Calculated properties

potassium lithium iron fluoride K3LiFe2F9 (P4/mmm)
functional: PBE+U
a-axis length: 4.068 angstrom
length of lattice vector c: 13.20 angstrom

Ta-Ti-Nb-Cu compound TaTiNb2Cu4 (P4mm)
functional: TPSS
density of states N(E) averaged over approximately E_F ± 0.2 eV: 0.769 states/eV per atom

Cd2SSe (R-3m)
functional: PBE
polycrystalline shear modulus in the Voigt-Reuss-Hill approximation: 30.10 GPa
E_VRH: 78.36 GPa
elastic stiffness coefficient c11: 104.6 GPa
elastic stiffness coefficient c12: 46.51 GPa
elastic stiffness coefficient c13: 46.41 GPa
elastic stiffness coefficient c33: 104.5 GPa

Nb-Mo compound NbMo (Cmmm), under +1.5% shear between [010] and [100]
functional: PBEsol
density of states N(E) averaged over approximately E_F ± 0.2 eV: 0.609 states/eV per atom
average Fermi velocity: 7.841 10⁵ m/s
strain energy per atom: 0.630 meV per atom
shear stress σ_s: 0.821 GPa

Ti-Mn-Fe compound Ti2MnFe (P4/mmm)
functional: PBEsol
net magnetization: 0.1 Bohr magnetons per atom

AgSbSe2 (silver antimony diselenide) (P3m1)
functional: PBE
density: 5.196 g cm⁻³
average nearest-neighbor distance: 2.636 angstrom
a-axis length: 4.758 angstrom
length of lattice vector c: 6.316 angstrom
average distance from the Ag site to its 4 nearest neighbors: 2.776 angstrom
experimental value: AgSbSe2 (halite, Fm-3m): density = 6.6 g/cm³

Ga2Al2AsPSb2 (Pm)
functional: PBE
volume per atom: 26 Å³ per atom

wurtzite aluminium nitride (P63mc), -2.25% uniaxial strain parallel to [11-20]
functional: PBE
static relative permittivity: 9
experimental value: unstrained AlN (P63mc): static permittivity = 8.8 (298 K)

Ni2Pt2GeSi3 (Pm), +0.8% biaxial strain parallel to (100)
functional: PET-OMat-S (machine-learned potential)
strain energy per atom: 0.957 meV per atom
half-trace of the in-plane stress tensor (compression negative): 1.295 GPa

Mn2Zn2SeTe3 (P3m1), at the lattice parameters of Cd2Mn2SeTe3
functional: WC
net magnetization: 1.2 Bohr magnetons per atom

TaNbSe2Te2 (P-6m2)
functional: rev-vdW-DF2
volume per atom: 24 Å³ per atom

Y-Pt-Zn compound YPtZn (I4mm)
functional: PBEsol
volume per atom: 19 Å³ per atom